When a Ga atom (bonded to 4 O; 3.97 Å from the defect) at interstitial H (charge +1; as a hydroxyl; nearest metals Zn at 2.2 Å, Zn at 2.4 Å, Zn at 2.7 Å, In at 2.7 Å and In at 2.9 Å) in glassy InGaZnO4 is calculated with HSE06 on r2SCAN geometries (remark: such values missed their lab check; a learned potential made the glass), the ⁷¹Ga C_Q is 7.9 MHz.